Computed values

With rev-vdW-DF2, we obtain for CH2C(O)CHNCHO adsorbed on Cu(111) a closest C(ads)–Cu(surf) contact of 2.09 Å, a closest O(ads)–Cu(surf) contact of 1.97 Å, a closest N(ads)–Cu(surf) contact of 2.06 Å, a longest C-C bond length in the adsorbate of 1.46 Å, a longest C-O bond length in the adsorbate of 1.30 Å and a longest C-N bond length in the adsorbate of 1.43 Å.